ordered FrCs0.5Rb0.5PtH2 (Amm2, #38)
functional: PBEsol
electron effective mass: 0.43 m_e

HgZn5S6 (P3m1)
functional: r²SCAN+rVV10
electron effective mass: 0.19 m_e

SnSi5Ge4 (Imm2)
functional: HSE06
remark: doubtful
electron effective mass: 0.26 m_e

NaLiAgP (F-43m)
functional: TASK
electron effective mass: 0.16 m_e

InPO4 (I-4)
functional: N12
electron effective mass: 0.70 m_e

Al3Cu3SiSe8 (P-4, #81)
functional: WC
electron effective mass: 0.15 m_e

CsAuMgTe2 (Cmme)
functional: r²SCAN
electron effective mass: 0.40 m_e

Pb7S2Se3Te2 (R3m)
functional: AM05
electron effective mass: 0.48 m_e

TlAuBr4 (C2/m, #12)
functional: SCAN
electron effective mass: 0.65 m_e

Al3In3P5Sb (Cm, #8)
functional: HISS
electron effective mass: 0.21 m_e

ordered AlP0.6As0.2Sb0.2 (R3m, #160)
functional: r²SCAN
electron effective mass: 0.34 m_e

Al2CaTe4 (Cccm, #66)
functional: TASK
electron effective mass: 0.35 m_e

Al5Bi2As2Sb (R3m)
functional: r²SCAN
electron effective mass: 0.08 m_e

ZnSr4O5 (I4, #79)
functional: PBEsol
electron effective mass: 0.36 m_e

SnHf2S4Se2 (Cm, #8)
functional: HSE06+D3(BJ)
electron effective mass: 0.42 m_e

ordered Hg0.2Zn0.8S0.8Se0.2 (R3m, #160)
functional: r²SCAN
electron effective mass: 0.14 m_e

PbGe3O8 (P2/m, #10)
functional: r²SCAN
electron effective mass: 0.21 m_e

ordered Ga0.2Al0.8P (Imm2, #44)
functional: r²SCAN+D4
remark: doubtful
electron effective mass: 0.33 m_e

HgNa4Sb2 (R-3m, #166)
functional: AK13
electron effective mass: 0.43 m_e

Pb2AlNbO6 (Fm-3m)
functional: MS-B86bl
electron effective mass: 0.58 m_e

CuCaTeF (P4/nmm, #129)
functional: PBEsol
electron effective mass: 0.24 m_e

Mg2Hg4SeTe5 (Cm, #8)
functional: HISS
electron effective mass: 0.08 m_e

LuH2Se2Cl (P21/m, #11)
functional: LDA
remark: doubtful: it relaxed to a cell whose proportions differ from the given one's by over 8%
electron effective mass: 0.55 m_e

InCaGeH (P3m1, #156)
functional: HSE06
electron effective mass: 0.28 m_e